crystal	space group	case	theory	remark	result
CdZnTe2	No. 115	-	HSE06 with spin-orbit coupling where it matters, averaged at 300 K, over all directions	-	avg. mh* at the HSE06 level 0.45 mₑ
KSbS2	C2/c	-	r2SCAN+rVV10	-	ΔHf -0.87 eV per atom
ThHf4C5	No. 166	-	DFT (r2SCAN)	-	D_calc 12.23 g/cc; formation energy ΔEcp relative to the most competing phases 106 meV per atom; cohesive energy 7.79 eV per atom; density of states at the Fermi energy 0.16 per eV per atom
(013) YMnAl surface	No. 74	-	DFT (r2SCAN)	-	surface formation energy 1.38 J/m2
AgIn3As2Se2	P-4m2	-	hybrid DFT (HSE06)	-	computed Eg 0.47 eV
(0001) Zr4CN3 surface	No. 166	-	learned potential, on a structure that it relaxed and DFT didn't	-	CO adsorption energy from a machine learning potential (structure relaxed with that potential, not DFT) -2.07 eV
AgSbTe2	R-3m	pair: Ag Sb	a learned potential, in random cells that it relaxed and DFT didn't	-	chemical ordering energy from an ML potential on its own optimized structures, without DFT reoptimization 22 meV per atom
Cu2CdGeTe3Se	Cm	-	r2SCAN+rVV10	-	ΔHf -0.24 eV per atom
(120) Hf3TiN2 surface	No. 38	-	DFT (r2SCAN)	-	surface formation energy 2.20 J/m2
CuSi31B16P16	No. 5	-	DFT (r2SCAN)	the magnetic order is undecided	maximum on-site magnetic moment 0.07 Bohr magnetons; saturation magnetization 0.01 T
Li7NbO6	No. 146	-	DFT (r2SCAN)	-	ΔHf -2.33 eV per atom
(11-20) InGeO2 surface	No. 166	-	DFT (r2SCAN)	-	electron work function 5.22 eV